Crystal  Symmetry  Theory  Result
orthorhombic perovskite CaO$_3$V (120) surface  -  r²SCAN  surface formation energy 1.0 J/m^2
Li2MgGa  P-43m  r²SCAN  minimum plasma frequency over polarization directions 6.26 eV; plasma frequency anisotropy ω$_p$,mid/ω$_p$,max along the principal axes 1; solar absorption efficiency of a flat surface 33 %; visible light transmittance of a film 10 nm thick 32 %; localized surface plasmon resonance quality factor −ε$_1$/ε$_2$ at 633 nm 0.00; reflectance at 633 nm 20 %
ordered In$_{0.25}$Ga$_{0.75}$As  Pmn2$_1$  r²SCAN  net magnetic moment μ 0.0 μB/atom
BaO$_6$ThV$_2$  P2$_1$/m  r2SCAN+U  formation energy from the elements -3.2 eV/atom